PBE+D3(BJ) run on In3GaTe2Se2 [P3m1, no. 156] finished: wavenumber of the lowest-lying optical phonon at the Brillouin zone centre (negative if imaginary) = 18.23 1/cm
CHGNet 0.3.0+D3(BJ) (machine-learned potential) run on wurtzite HgS [P63mc], on the lattice of CdS finished: wavenumber of the lowest-lying optical phonon at the Brillouin zone centre (negative if imaginary) = 24.01 1/cm
r2SCAN run on CdHgS2 [P-4m2], +6.75% shear strain between [110] and [001] finished: wavenumber of the lowest-lying optical phonon at the Brillouin zone centre (negative if imaginary) = 32.19 1/cm
SevenNet-l3i5 (machine-learned potential) run on LiAg2 [P2/m] finished: wavenumber of the lowest-lying optical phonon at the Brillouin zone centre (negative if imaginary) = 49.49 1/cm